Simulation summary

- thermal ALD of NbSi2 on Si-terminated NbSi2(10-12) from NbCp(CO)4, then SiH3N(CH3)2, doses: 10 Pa for 2 s then 100 Pa for 10 s, with 5 s purges: a mean-field microkinetic model on rev-vdW-DF2 (worse than guessing on published processes) (remark: this model missed its lab check; the model has no sink for the precursor's carbon, so any that stays limits growth; saturation is unsure, as dense layers rebuild the surface; no growth of NbSi2, with solid SiC favoured; that may be false, as this functional puts deposition too far uphill) net Nb GPC at 200 °C 0.00 atoms/nm², net Si GPC at 200 °C 0.00 atoms/nm², net Nb GPC at 300 °C 0.00 atoms/nm², net Si GPC at 300 °C 0.00 atoms/nm², net Nb GPC at 400 °C 0.00 atoms/nm², net Si GPC at 400 °C 0.00 atoms/nm²
- a-InGaZnO4 cooled at a rate of 3 × 10¹² K/s, In atom (neighbours O at 2.09, 2.13, 2.15, 2.24, 2.25 and 2.26 Å; nearest metal Ga at 2.89 Å; 2.22 Å from the defect) at an O vacancy (charge +2; the missing O was bonded to 3 In; nearest metals In at 2.2 Å, In at 2.3 Å, In at 2.4 Å, Zn at 2.8 Å and Ga at 3.4 Å): LAK on r²SCAN geometries (remark: such values missed their lab check, which had only other elements; a learned potential made the glass; includes a lasting rearrangement of the glass; the sign means little, as η is near 1) C_Q (e²qQ/h) of ¹¹⁵In -193 MHz, electric field gradient asymmetry parameter 0.92